[GW (G0W0 from r²SCAN)] neodymium metaphosphate (NdP3O9) (space group #20) (remark: 4f levels left out): calculated direct band gap = 9.08 eV, quasiparticle renormalization factor Z at the VBM = 0.81, Z_CBM = 0.87
[HSE06 hybrid DFT] Ba(N3)Br (space group #11): calculated direct band gap = 5.22 eV, calculated E_gap with SO coupling = 5.08 eV, calculated minimum direct band gap with spin-orbit coupling = 5.09 eV
[r²SCAN+rVV10] C12H16N6O6 (space group #14): CBM effective mass = 2.90 mₑ
[r2SCAN meta-GGA] Ta5W (space group #12): unscreened plasma frequency = 7.06 eV, rms electron group velocity at E_F = 5.75 ×10⁵ m/s, ρ_0λ product = 5.88 ×10⁻¹⁶ Ω m², lowest Drude plasma frequency = 5.74 eV, plasma frequency along the direction where it is highest = 7.83 eV, ρλ along the most favorable axis = 4.64 ×10⁻¹⁶ Ω m²
[r2SCAN meta-GGA] CaAuF6 (space group #2): absolute value of the spin moment μ_S at the Au site (SOC included) = 0.36 μB
[r2SCAN meta-GGA] MoSi2-type Ti2Pd (space group I4/mmm): interband contribution to ε_2 at 3 eV = 11, interband contribution to ε_2 at 5 eV = 9.9
[r²SCAN+rVV10] HgInSeCl (space group P3m1): average net Bader charge per Hg atom = 0.04 e, average net Bader charge per In atom = 1.26 e, average net Bader charge per Se atom = -0.72 e, average net Bader charge per Cl atom = -0.57 e
[r2SCAN meta-GGA] Ca3Mg (space group Pm-3m): zz component of the Ca electric-field-gradient tensor in its principal axis system = -0.41 ×10²¹ V/m², η_Q(Ca) = 0.00, magnitude of the Ca quadrupole coupling constant = 0.403 MHz, Ca NQR frequency ν_NQR (highest line) = 0.086 MHz, zz component of the Mg electric-field-gradient tensor in its principal axis system = 0.00 ×10²¹ V/m²
[r2SCAN meta-GGA] Ni2GeP (space group #57): N_3d(E_F) of Ni in states/(eV·Ni atom) = 0.53, N_4s(E_F) of Ge in states/(eV·Ge atom) = 0.059, N_4p(E_F) of Ge in states/(eV·Ge atom) = 0.33, N_3p(E_F) of P in states/(eV·P atom) = 0.35
[r2SCAN meta-GGA] GdYS3 (space group #62): valence-band separation E_v1 − E_v2 within the VBM spin channel = 0.00 eV
[r²SCAN+rVV10] InBr2Cl (space group #8): NN In–Cl separation = 2.55 Å, NN In–Br separation = 2.67 Å
[r2SCAN meta-GGA] RhIr2Pt2 (space group #12): DOS at the Fermi level (SOC included) = 1.18 per eV per atom, spin-orbit-corrected cohesive energy E_coh = 5.64 eV/atom